Computed values

LDA predicts that B3P2N (Cmcm, No. 63) has a computed energy band gap of 0.00 eV. SOGGA gives Ga6P5As (P31m, No. 157) a computed energy band gap of 1.12 eV. HISS predicts that a (010)-oriented surface of CuBSSe (Cc, No. 9) (14.4 Å film) has a computed energy band gap of 2.71 eV. rMS-RPBEl gives the (10-10) surface of Sc3Rh2In3 (P-62m) (19.2 Å film) a computed energy band gap of 0.00 eV.